With SevenNet-l3i5 (machine-learned potential), we obtain for monoclinic In2F3 (space group C2/m, no. 12) (-0.75% biaxial strain parallel to (001)) a ΔE vs. the undeformed cell of 0.360 meV/atom and an average in-plane stress (tensile positive) of -0.400 GPa. Calculations on rhombohedral In5Ga3As5Sb3 (space group R3m, no. 160) (+2.4% biaxial strain parallel to (0001)) with vdW-DF3-opt2 yield a ΔE vs. the undeformed cell of 8.892 meV/atom and an average in-plane stress (tensile positive) of 2.104 GPa. With PET-MAD-S 1.6 (machine-learned potential), we obtain for triclinic Ir8Te5S7 (space group P1, no. 1) ((001)-plane biaxial strain: +2.4%, cell clamped out of plane) a ΔE vs. the undeformed cell of 22.78 meV/atom and an average in-plane stress (tensile positive) of 7.465 GPa. Calculations on In3Al2P5 (space group R3m) (-3% biaxial strain in the (11-20) plane) with PET-OMat-S (machine-learned potential) yield a ΔE vs. the undeformed cell of 18.45 meV/atom and an average in-plane stress (tensile positive) of -4.165 GPa.